Computed values

AsMg2Pd9 (space group P4/mmm, tetragonal) was studied in r²SCAN, where its imaginary dielectric function ε2 (interband only) at 3 eV equals 12 and its imaginary dielectric function ε2 (interband only) at 5 eV equals 5.5.

La2Pd2Ag (space group P4/mbm) was studied in r²SCAN, where its CIE L* equals 76, its CIE 1976 a* coordinate equals 2, its b* value equals 10 and its chroma C* equals 10.

Rb2K4Zn2O5 (space group C2/m) was studied in r²SCAN, where its energy offset between the first and second valence bands equals 0.03 eV.

BrCl2GaPb (space group P21/m, monoclinic) was studied in r2SCAN shifted to the HSE06 gap + spin-orbit coupling, where its photon energy at which the direct absorption coefficient reaches 1 μm⁻¹ equals 3.42 eV, its calculated onset energy in excess of the band gap Eg equals 0.31 eV, its photon energy at which the direct absorption coefficient reaches 10 μm⁻¹ equals 3.94 eV, its direct optical absorption coefficient α at λ = 589 nm equals 0.00 per μm and its maximum theoretical PV efficiency for a 0.5-micrometer-thick absorber (direct absorption only) equals 2.0 %.

KBiHgF6 (space group P-31c) was studied in r²SCAN, where its Vzz(K) equals 0.91 ×10²¹ V/m², its η of the EFG at K equals 0.00, its size of the K NMR quadrupolar coupling CQ equals 1.32 MHz, its K NQR frequency ν_NQR (highest line) equals 0.660 MHz, its Vzz(Bi) equals 14.2 ×10²¹ V/m² and its η of the EFG at Bi equals 0.00.

MoRhTa2 (space group Fm-3m, cubic) was studied in r²SCAN, where its average Bader charge of Ta equals 1.00 e, its average Bader charge of Mo equals -0.61 e and its average Bader charge of Rh equals -1.38 e.

Within r2SCAN+rVV10, TbTe6Tl3Y2 (space group C2/m, monoclinic) is found to have an energy offset between the first and second valence bands of 0.92 eV.

Th6As2P3S (space group C2/m) was studied in r2SCAN+rVV10, where its atomic volume equals 25.4 Å³/atom.